Computed values

Formula & Space group & Case & Theory & Remark & Result \\
\hline
RbMnRu2O8 & P-1 & 99Ru Mössbauer spectrum & DFT-r2SCAN & - & δ(Ru) relative to metallic Ru 0.39 mm/s; e²qQ for Ru 0.52 mm/s; EFG V_zz (Ru) 6.77 ×10²¹ V/m²; Ru-site field-gradient asymmetry parameter 0.58 \\
CsLiMgPo2 & I-4m2 & - & r2SCAN+rVV10 & - & electron effective mass for density of states calculations 0.17 m_0; conduction-band effective DOS at 300 K 1.7e+18 per cm³; energy distance from the lowest conduction band to the next 0.88 eV; effective mass of holes 1.1 m_0; density-of-states mass m_d* for holes 3.3 m_0; hole effective density of states (Nv) at 300 K 1.5e+20 per cm³ \\
K2Ni2US4 & C2/m & - & DFT-r2SCAN & - & spin polarisation at the Fermi level -96 % \\
Mn5O8 & C2/m & - & r2SCAN+U & - & conduction-band effective mass 2.00 m_0 \\
FePd6Au3 & P21/m & - & DFT-r2SCAN & - & spontaneous magnetization 0.36 T; spin polarisation at the Fermi level -47 % \\
Ca2Mg3Pt2In & Cm & - & DFT-r2SCAN & - & mean Bader charge on calcium atoms 1.36 e; mean Bader charge on magnesium atoms 1.22 e; mean Bader charge on platinum atoms -2.93 e; mean Bader charge on indium atoms -0.51 e \\
LiRaLaS3 & Pnma & - & r2SCAN+rVV10 & - & shortest Li–S bond length 2.40 Å; shortest La–S bond length 2.87 Å; shortest Ra–S bond length 3.28 Å \\
C4H9N & P21/c & - & r2SCAN + SOC & - & valence-band spin splitting Δ_v 0.00 meV; valence-band spin-splitting strength α_v 0.00 eV Å; CB spin splitting 0.00 meV; coefficient α of the linear-in-k spin splitting in the conduction band 0.00 eV Å \\
TlNpTiCl6 & P-31c & - & r2SCAN+U & - & shortest Ti–Cl bond length 2.58 Å; shortest Np–Cl bond length 2.76 Å; shortest Tl–Cl bond length 3.21 Å \\
Ba5In5Si & P-6m2 & - & DFT-r2SCAN & - & unscreened intraband plasma energy 1.92 eV; minimum unscreened ħω_p over polarizations 1.63 eV; lowest bulk plasmon energy 9.62 eV; absorptance averaged over the solar spectrum in the opaque limit 47 %; VLT (10 nm film) 26 %; energy width ΔE of the hyperbolic window 0.00 eV \\
CsRbIn2Cl4 & P2/m & - & r2SCAN+rVV10 & - & average Bader volume per Cs atom 38.0 Å3; average Bader volume per Rb atom 29.2 Å3; average Bader volume per In atom 32.4 Å3; average Bader volume per Cl atom 36.4 Å3 \\
Mg2Rh5GeSi2 & P4/mbm & - & DFT-r2SCAN & - & (ρλ)_max (worst transport axis) 48.8 ×10⁻¹⁶ Ω m² \\
Cu2AsSeS2 & Cmc21 & - & DFT-r2SCAN & - & mean Bader charge on copper atoms 0.57 e; mean Bader charge on arsenic atoms 0.71 e; mean Bader charge on selenium atoms -0.47 e; mean Bader charge on sulfur atoms -0.69 e \\
ordered Ta0.5Nb0.5As & Imm2 & - & DFT-r2SCAN & - & elastic constant C11 302 GPa; elastic constant C12 147 GPa; elastic constant C13 120 GPa; elastic constant C22 306 GPa; elastic constant C23 118 GPa; elastic constant C33 251 GPa \\
SrNi2TeO6 & R3 & - & DFT-HSE06 & - & maximum magnitude of the atomic-sphere moment μ(Ni) 1.72 μ_B \\
CsAuP2S7 & C2/c & - & r2SCAN+rVV10 & - & hole effective mass m_h* at 9° from [001] 3.0 m_0; hole effective mass at 9° from the normal to the bc plane 12 m_0; hole effective mass along the b axis 16 m_0 \\
WRh5 & Cmmm & - & DFT-r2SCAN & - & Drude plasma energy ħΩ_p 5.35 eV; rms electron group velocity at E_F 4.66 ×10⁵ m/s; λ × ρ_0 8.72 ×10⁻¹⁶ Ω m²; smallest intraband plasma frequency 4.57 eV; maximum plasma frequency 5.98 eV; electrical resistivity times electron mean free path (ρ·λ) for transport along the best axis 7.00 ×10⁻¹⁶ Ω m² \\
dibarium nitride & R-3m & - & r2SCAN+rVV10 & - & unsigned quadrupole coupling constant (QCC) of N 0.194 MHz; highest zero-field quadrupole resonance frequency of the N nuclei 0.146 MHz \\
Sr2CoIrO6 & P-1 & - & r2SCAN+U & - & E(VB) − E(VB−1) in the spin channel of the valence-band maximum 0.00 eV \\
TiVInC & P-6m2 & - & DFT-r2SCAN & - & ε″ (interband, 3 eV) 14; ε″ (interband, 5 eV) 13 \\
Ta3AlC2 & P63/mmc & - & DFT-r2SCAN & - & (ρλ)_max (worst transport axis) 93.8 ×10⁻¹⁶ Ω m² \\
Sc2TiRh5Si2 & P4/mbm & - & DFT-r2SCAN & - & unscreened intraband plasma energy 4.08 eV; minimum unscreened ħω_p over polarizations 1.58 eV; lowest bulk plasmon energy 18.68 eV; absorptance averaged over the solar spectrum in the opaque limit 44 %; VLT (10 nm film) 23 %; energy width ΔE of the hyperbolic window 0.00 eV \\
Ca3LaIr2 & C2/m & - & DFT-r2SCAN & - & modulus of elasticity in shear 20.2 GPa; elastic modulus 53.3 GPa; Poisson ratio 0.32; density 6.74 g/cc; inverse volume compressibility 46.5 GPa; A_U 0.64 \\
TaPNCl7 & P21/c & - & r2SCAN+rVV10 & - & m_h* at 22° from [101] 5.2 m_0; hole effective mass along the b axis 9.5 m_0 \\
CaB3O4(OH)3·H2O & P21/c & - & r2SCAN shifted to the HSE06 gap & - & energy at which direct absorption first reaches 1 per micrometre 8.02 eV; computed blueshift of the absorption onset from the bandgap 0.41 eV; energy at which direct absorption first reaches 10 per micrometre 8.99 eV; absorption coefficient at 589 nm from direct transitions 0.00 per μm; photovoltaic efficiency limit of a 0.5 μm film from direct optical transitions 0.0 % \\
HgGaAlSe4 & I-4 & - & DFT-HSE06 & - & computed bandgap 2.07 eV \\
SrMg2Sn2O7 & I4/mmm & - & DFT-r2SCAN & - & hole effective mass in the ab plane 0.99 m_0 \\
GdMnTeO6 & C2/c & - & r2SCAN+U & - & formation energy from the elements -2.25 eV per atom \\
Ca3Au4In2Ga2 & P-3m1 & - & DFT-r2SCAN & - & ε″ (interband, 3 eV) 11; ε″ (interband, 5 eV) 5.7 \\
Pr4Pd10In21 & C2/m & - & DFT-r2SCAN & 4f levels left out & computed bandgap 0.00 eV \\
LiLaBi & P63/mmc & - & r2SCAN+rVV10 & - & optical absorption per unit volume of a small spherical particle in water between 400 and 700 nm 12 μm²/μm³; optical absorption per unit volume of a small spherical particle in water between 700 and 1350 nm 9.0 μm²/μm³ \\
perovskite lanthanum rhodate & - & - & DFT-r2SCAN & - & number of 2p electrons per oxygen atom in filled states 4.8; centre of gravity of the occupied O 2p states with respect to the top of the valence band -3.94 eV \\